{"compound": "CaZrSe3", "space_group": "P63/mmc", "method": "r2SCAN+rVV10", "g(E_F) [per eV per atom]": 0.089}
{"compound": "Ra₂Zn₂Sb₂O", "space_group": "P6₃/mmc", "method": "r2SCAN+rVV10", "E_f [eV/atom]": -1.3}
{"compound": "BaTe₃", "space_group": "Pmm2", "method": "r2SCAN+rVV10", "Drude plasma frequency [eV]": 3.02, "v_F,rms [×10⁵ m/s]": 8.32, "ρ_0 × λ [×10⁻¹⁶ Ω m²]": 50.2, "minimum plasma frequency [eV]": 0.25, "Drude plasma energy (maximum over directions) [eV]": 3.97, "figure of merit ρλ along the optimal transport axis [×10⁻¹⁶ Ω m²]": 31.1}
{"compound": "SrCa₃Ti₄O₁₂", "space_group": "Pm", "method": "r2SCAN shifted to the HSE06 gap", "refractive index at 589 nm for light polarized at 16° to a": 2.30, "refractive index along the b axis at 589 nm": 2.31, "principal index of refraction at λ = 589 nm with vibration direction 15° from c": 2.31}
{"compound": "Ba₃Al₂Si₂", "space_group": "Immm", "method": "DFT (r2SCAN)", "g(E_F) [per eV per atom]": 0.39}
{"compound": "Y₂BiTeO₈", "space_group": "Cmmm", "method": "DFT (r2SCAN)", "visible light transmittance of a 10 nm film [%]": 87, "spectral width of the indefinite-permittivity range [eV]": 1.27, "interband ε_2 averaged over 800–2500 nm": 0.10}
{"compound": "BiZrIrO₆", "space_group": "P3̄1c", "method": "DFT (r2SCAN)", "G [GPa]": 55.9, "modulus of elasticity [GPa]": 148, "Poisson ratio": 0.32, "theoretical density [g/cc]": 8.03, "bulk modulus −V(∂P/∂V) [GPa]": 134, "universal anisotropy": 0.61}
{"compound": "ZrTeS", "space_group": "P3m1", "method": "r2SCAN+rVV10", "G [GPa]": 20.7, "modulus of elasticity [GPa]": 50.9, "Poisson ratio": 0.23, "theoretical density [g/cc]": 5.15, "bulk modulus −V(∂P/∂V) [GPa]": 26.8, "universal anisotropy": 2.8}
{"compound": "AuGeAs₂", "space_group": "I4̄2d", "method": "DFT (r2SCAN)", "mean atoms-in-molecules (AIM) basin volume for Au [Å^3]": 26.5, "mean atoms-in-molecules (AIM) basin volume for Ge [Å^3]": 20.2, "mean atoms-in-molecules (AIM) basin volume for As [Å^3]": 24.1}
{"compound": "Pd₈CuSi₂", "space_group": "C2/m", "method": "DFT (r2SCAN)", "volume-normalised absorption cross-section of a small spherical particle in water over 400–700 nm [μm²/μm³]": 20, "volume-normalised absorption cross-section of a small spherical particle in water over 700–1350 nm [μm²/μm³]": 5.2}
{"compound": "K₂BiWO₄(PO₄)", "space_group": "Ibca", "method": "DFT (r2SCAN)", "main component V_zz of the EFG tensor at K [×10²¹ V/m²]": -2.89, "potassium electric field gradient (EFG) asymmetry parameter": 0.40, "magnitude of the K quadrupole coupling constant [MHz]": 4.22, "maximum potassium nuclear quadrupole resonance (NQR) frequency [MHz]": 2.16, "main component V_zz of the EFG tensor at Bi [×10²¹ V/m²]": 4.54, "bismuth electric field gradient (EFG) asymmetry parameter": 0.04}
{"compound": "Rb₂PbUO₆", "space_group": "Fm3̄m", "method": "r2SCAN shifted to the HSE06 gap+SOC", "α at 589 nm (direct transitions only) [per μm]": 0.00, "η_max of an ideal 0.5 μm thick solar cell (direct transitions only) [%]": 9.9}